First-principles data

| crystal | system | functional | remark | result |
|---|---|---|---|---|
| atomic O adsorbed on amorphous SiO2 with 2.1 OSiMe3 and 2.1 OH per nm² | areal density of adsorbates: 0.69 nm⁻² | HSE06-D3//r²SCAN+rVV10 | not checked against measurements; distant slab atoms move, so it may depend on the cell's size; one small patch, and a learned potential made the glass; the surface is metastable, as it has a lower form; at best metastable, as a reacted form is lower in r2SCAN+rVV10; a bond of the surface opens | adsorption energy, negative when adsorption is favourable -1.67 eV; E(adsorbate/surface) − E(surface) − ½E(O$_2$) 1.04 eV |
| Hf(MeCp)2Me(OMe) adsorbed on Si(100)-(2×1), with one OH and one H on each dimer, and every OH on the same side of the row | adsorbed as the whole molecule, 0.42 per square nanometre | r²SCAN+rVV10 | not checked against measurements | adsorption energy, negative when adsorption is favourable -0.95 eV |
| atomic Cl adsorbed on hydroxylated α-Al2O3(0001), with 5.1 terminal OH and 5.1 bridging OH per nm² | areal density of adsorbates: 0.73 nm⁻² | HSE06-D3//r²SCAN+rVV10 | not checked against measurements | adsorption energy, negative when adsorption is favourable -0.83 eV; E(adsorbate/surface) − E(surface) − ½E(Cl$_2$) 0.49 eV |